CCSD(T)//PBE0-D3(BJ) gives the gas-phase reaction IrCl → Ir + Cl (remark: not checked against measurements; spin-orbit coupling is treated only roughly) a bond dissociation enthalpy at 298 K of 314.7 kJ/mol.

ωB97X-D3(BJ) predicts that gaseous SiH3(NCO) (name: (isocyanato)silane) has a zero-point energy of 1.057 eV and a highest harmonic wavenumber of 2420 cm-1.

rev-vdW-DF2 gives an ethylcyclopentadienyl (EtCp) adlayer on Ru(10-15) (in-plane cell area 1.69 nm²) (remark: not checked against measurements) a mean formation energy per adsorbate (0.6 per nm², against CH4(g) and H2(g)) of 4.36 eV, a mean formation energy per adsorbate (1.2 per nm², against CH4(g) and H2(g)) of 4.37 eV, a mean formation energy per adsorbate (1.8 per nm², against CH4(g) and H2(g)) of 4.42 eV, a mean formation energy per adsorbate (2.4 per nm², against CH4(g) and H2(g)) of 4.44 eV, a mean formation energy per adsorbate (3.0 per nm², against CH4(g) and H2(g)) of 4.95 eV and a mean formation energy per adsorbate (4.1 per nm², against CH4(g) and H2(g)) of 5.66 eV.

LDA on r2SCAN+rVV10 geometries gives the TaN/Ga0.67Sc0.33N/TaN stack in short circuit ((0001)-oriented wurtzite film, N-terminated (111) electrodes) (thickness = 8 cation planes, lower-concentration cation in ordered zigzag chains, misfit strain applied to the rock-salt TaN electrodes, abrupt interfaces and a single domain assumed) (remark: the same calculation in HSE06 missed its lab check; the electrode is strained by up to 6.5%; an electrode reconstructed) an electron barrier (interface that the polarization points away from) of 1.40 eV, an electron barrier (interface that the polarization points toward) of 1.08 eV, a hole barrier (interface that the polarization points away from) of 1.67 eV and a hole barrier (interface that the polarization points toward) of 1.99 eV.

r2SCAN-D4//ωB97X-D3(BJ) predicts that the gas-phase dissociative electron attachment e⁻ + TaCl4(OPh) → TaCl3(OPh)⁻ + Cl (remark: not checked against measurements) has a thermochemical threshold energy at 0 K of 2.39 eV.

r2SCAN+rVV10//rev-vdW-DF2 gives gaseous AlI3 in the saturated vapor over solid Al2I6 (crystalline molecular solid, P21/c symmetry, primitive-cell Z = 2) (remark: the same calculation in rev-vdW-DF2 missed its lab check on differences between like compounds; melting and decomposition are ignored; a very soft mode may overstate the entropy and pressure) a mole fraction (at the temperature where the vapor pressure is 1 Torr) of 0.016.

r2SCAN meta-GGA gives an O atom (bonded to 4 Zn; 2.34 Å from the defect) at an O vacancy (charge 0; the missing O was bonded to 4 Zn; nearest metals Zn at 1.5 Å, Zn at 1.6 Å, Zn at 2.3 Å, Zn at 2.4 Å and Zn at 3.6 Å) in amorphous Ga-Zn oxide (Ga:Zn = 1:5) (remark: such values missed their lab check; a learned potential made the glass) a quadrupole coupling C_Q of ¹⁷O of -2.21 MHz and a field-gradient asymmetry η of 0.52.

PBEsol+SOC + Landauer transport gives B at the Σ9 (114)[1-10] symmetric tilt grain boundary in bcc W (interstitial, 2.35 solute atoms per nm²) (remark: the same calculation in r2SCAN missed its lab check on pure metals' clean boundaries; may not be converged) a specific resistance added to the clean boundary's of -0.1 fΩ m², a specific resistance of 1.49 fΩ m², a mean electron reflection probability of 54.7 % and a Landauer conductance per area of 0.3659 ×10¹⁵ S/m².

RPBE//r2SCAN+rVV10 predicts that the reaction SiHCl3(g) → SiHCl2* + Cl* (dissociative adsorption) at the two atoms of one dimer (bare Si and bare Si) on H-passivated Si(001)-2×1, except at the reaction site, with a single subsurface Ge atom just below that site (A = 2.36 nm² per surface cell) (remark: r2SCAN+rVV10 missed its lab check on barriers) has an activation barrier (from the adsorbed state) of 0.27 eV, a transition-state energy (relative to the separated reactants) of 0.44 eV, a reverse barrier of 1.95 eV and an overall barrier (largest rise from any state to a later one) of 0.44 eV.

HISS predicts that nitrogen on the oxygen site with added fluorine near the interface of a-Al2O3 on a-InGaZnO4 (within non-crystalline InGaZnO4, 2.5 Å from interface no. 1) (remark: one site in one model; the glass itself may hold the carrier; includes a wider rearrangement of the stack; an unsure charge correction; the same calculation in HSE06 missed its lab check) has a transition level above valence band of amorphous InGaZnO4 (+1/-2) of 2.62 eV.

RPBE//rev-vdW-DF2 predicts that CH3OH* → CH3* + OH* on Si-terminated NiSi2(111) (remark: not checked against measurements) has a reaction energy (each species adsorbed separately) of -2.09 eV.

scalar-relativistic ωB97M-V predicts that an isolated pair of neutral Br and Pb atoms (lowest electronic state found, relative to the separate atoms) (remark: not checked against measurements; lacks spin-orbit coupling, which matters here) has an interaction energy (1.1 Å apart) of 163.4 eV, an interaction energy (1.2 Å apart) of 107.0 eV, an interaction energy (1.3 Å apart) of 70.82 eV, an interaction energy (1.4 Å apart) of 46.94 eV, an interaction energy (1.5 Å apart) of 30.80 eV and an interaction energy (1.6 Å apart) of 19.74 eV.

ωB97X-D3(BJ) predicts that gaseous Mo(PhEt)(CO)3⁺ (doublet, cation of: tricarbonyl(ethylbenzene)molybdenum) has a lowest Hirshfeld spin population on one carbonyl ligand of 0.04 and a highest Hirshfeld spin population on one carbonyl ligand of 0.10.

r2SCAN meta-GGA gives an O atom (bonded to 1 In and 2 Ga; 2.47 Å from the defect) at interstitial H (charge -1; as H on metal; nearest metals In at 1.9 Å, Ga at 2.0 Å, Ga at 2.1 Å, Ga at 2.8 Å and Zn at 3.4 Å) in amorphous 4:2:3 indium-gallium-zinc oxide (remark: such values missed their lab check; a learned potential made the glass; usually not the lowest form at this charge) a quadrupole coupling C_Q of ¹⁷O of 5.51 MHz and a field-gradient asymmetry η of 0.16.

RPBE on rescaled r2SCAN geometries gives N trapped at a vacancy of Ta in TaC (Fm-3m) (N next to 5 Ta, host C displaced off the lattice sites) (remark: not checked against measurements) a binding energy of interstitial N to the vacancy (positive if they attract, without zero-point energy) of 2.85 eV and a binding energy of interstitial N to the vacancy (positive if they attract, with zero-point energy from r2SCAN) of 2.91 eV.

r2SCAN meta-GGA predicts that an O atom (bonded to 2 Ga and 1 Zn; 3.15 Å from the defect) at an O vacancy holding one H (charge +1; as H on metal; the missing O was bonded to 1 In, 2 Ga and 1 Zn; nearest metals Ga at 1.7 Å, In at 2.5 Å, Ga at 2.6 Å, Zn at 2.7 Å and Ga at 3.4 Å) in InGaZnO4 in a low-density amorphous state at 5.53 g/cm³ (remark: not checked against measurements; a learned potential made the glass; without the cell's charged background, about 0.2 eV higher per unit of positive charge; with the core hole its sign may differ) has an initial-state O 1s binding-energy shift (relative to its element's mean in the defect-free film) of -0.15 eV and an initial-state O 1s binding-energy shift (relative to the same atom without the defect) of -0.23 eV.

r2SCAN+rVV10//rev-vdW-DF2 gives the RhF6* + H* → RhF5* + HF* step on the (110) surface of RhAl with mixed Al/Rh termination (remark: this method puts whole depositions too far uphill) a reaction energy (each species adsorbed separately) of -2.26 eV.

PBEsol (partly with r2SCAN force constants) + T-matrix and Boltzmann transport predicts that a vacancy on Si's site in 4H-SiC (P63mc) (4H polytype, hexagonal (h) Si site, charge +2, no free-carrier scattering, 1e20 defects/cm³) (remark: the same calculation in r2SCAN missed its lab check on dopants that give free carriers; the defect's scattering is probably a little low; the change in the bonds probably reaches beyond the atoms calculated; from a small supercell, whose images affect the defect strongly; a lower structure may have been missed; this charge state may not be the stable one; sensitive to a small gap between the defect's levels) has a mean phonon-defect scattering rate (2 THz) of 2.3 ns⁻¹, a mean phonon-defect scattering rate (3 THz) of 12 ns⁻¹, a mean phonon-defect scattering rate (4 THz) of 39 ns⁻¹, a mean phonon-defect scattering rate (6 THz) of 200 ns⁻¹, a mean phonon-defect scattering rate (8 THz) of 250 ns⁻¹ and a mean phonon-defect scattering rate (12 THz) of 160 ns⁻¹.

DFT (PBEsol) predicts that V_O in a TiN(001)/a-HfO2/TiN(001) stack (2.2 Å from the outermost electrode layer at interface 2, site with 3 Hf + 1 Ti nearest neighbours, areal density 8.6×10¹³ cm⁻²) (remark: one site in one model; the defect moves or rebonds away from this site; not checked against measurements) has a formation energy at the electrode's Fermi level (against O2 molecules) of 5.25 eV, a scavenging energy to move this site's O into the electrode (negative if favourable) (between the electrode's inner atoms) of 6.80 eV, a scavenging energy to move this site's O into the electrode (negative if favourable) (in a vacancy of N that the electrode already has) of 0.93 eV and an energy to move this site's O to the nearer interface (negative if favourable) of 0.95 eV.

ωB97M-V//ωB97X-D3(BJ) gives the H⁻ + GaO⁺ ion-pair channel of gas-phase Ga(O)H under electron impact (remark: not checked against measurements; unsure, as CCSD(T) disagrees) a thermochemical threshold energy at 0 K of 11.98 eV.

PBEsol + defect scattering theory gives In on Si's site in NiSi (Pnma) (remark: not checked against measurements) a residual resistivity in the dilute limit (averaged over directions) of 3.28 μΩ cm per at.%.

r2SCAN with HSE06 band edges predicts that a Si_i center in zincblende AlP (remark: a lower state may be missing; a charge may not be stable; such peaks were too low in GaN) has an emission peak if radiative (hole capture at charge +1) of 0.65 eV.

scalar-relativistic MP2 gives a free pair of neutral hydrogen and palladium atoms (energies in the center-of-mass system, collision at zero impact parameter, lowest state found) (remark: not checked against measurements) a distance of closest approach (at 1 eV) of 1.085 Å, a distance of closest approach (at 3 eV) of 1.013 Å, a distance of closest approach (at 10 eV) of 0.872 Å, a distance of closest approach (at 30 eV) of 0.702 Å, a distance of closest approach (at 100 eV) of 0.508 Å and a distance of closest approach (at 300 eV) of 0.3448 Å.

LC-ωPBE-D3(BJ)/SMD//B3LYP-D4 predicts that the aqueous cleavage of the Si-Si bond of Si(GeH3)(SiH3)(OH)-SiH3 (a cluster model of SiGe) by OH⁻ (3 further explicit waters, etchant at 1 mol/L, associative path) (remark: this method missed its lab check) has a Gibbs energy barrier at 25 °C (largest rise from the reactants or any minimum reached first) of 62.4 kJ/mol and a log10 of the Eyring rate per bond in s⁻¹ (25 °C, 1 mol/L of etchant) of 1.9.